{"compound": "CrMn3Ni2", "space_group": "Amm2", "method": "SCAN", "density of states within about 0.2 eV of the Fermi level [states/eV per atom]": 1.233}
{"compound": "Co2LiSi", "space_group": "Fm-3m, No. 225", "system": "same cell size and shape as Co2FeSi", "method": "PET-OMat-S (machine-learned potential)", "shear modulus (Hill average) [GPa]": 88.94, "Young's modulus (Hill average) [GPa]": 212.6, "elastic constant C11 [GPa]": 222.8, "elastic constant C12 [GPa]": 63.03, "elastic constant C44 [GPa]": 95.53, "Poisson's ratio (Hill average)": 0.195}
{"compound": "V3WCN2", "space_group": "Imm2, No. 44", "system": "under biaxial strain of -1.2% in the (010) plane", "method": "DFT-r2SCAN", "longest distance from N to its first shell of neighbours [Å]": 2.088, "strain normal to the (010) plane [%]": 0.441}
{"compound": "Na2AgBi3ZrS8", "space_group": "C2/m, No. 12", "method": "DFT-PBEsol", "volume [Å³ per atom]": 23.5}